Computed values

Fe1 In1 S3 Zr1 (No. 63) by r2SCAN → magnetic polarization J 0.27 T, spin polarization of the density of states at the Fermi level -100 %